Computed values

1. Sc2AgGa3 [Pmm2]: LDA DOS within ~0.2 eV of EF 0.582 states/eV per atom
2. Mn3CoSn8 [P422]: HSE06 magnetization M 0.1 μ_B/atom
3. LaAuZn2Ge [Imm2]: PBEsol lowest ω_opt(Γ) (< 0 if imaginary) 48.08 1/cm, electron-phonon coupling strength λ 0.402, conduction-electron mean free path at 300 K 7.937 nm
4. NaBaAs [P4/nmm]: PET-OMat-S (machine-learned potential) compression modulus 29 GPa
5. Y3TiO [Pm-3m]: HSE06 calculated electronic band gap 0.0 eV
6. SnC [P4_2/mnm], +1% [001] uniaxial strain: r2SCAN (remark: without LO-TO splitting) top zone-centre optical mode 688 1/cm
7. Lu2AgC [R-3m]: HSE06 DOS within ~0.2 eV of EF 0.742 states/eV per atom, avg. Fermi velocity vF 3.826 10⁵ m/s
8. In5AlAs2Sb4 [P3m1]: SG4 ΔEf 0.0 eV atom⁻¹
9. Fe5S4 [I4/m]: vdW-DF-cx (remark: doubtful: it includes the strain energy of another functional's geometry) ΔEf -0.3 eV atom⁻¹
10. Sc2O2Se [P-3m1], -1% [0001] uniaxial strain: r2SCAN (remark: without LO-TO splitting) top zone-centre optical mode 514 1/cm
11. RuGe2 [C2/m], at 5 GPa: WC calculated electronic band gap 0.0 eV
12. ZrC2 [P6/mmm]: PET-OMat-S (machine-learned potential) cell volume per atom 10 Å3/atom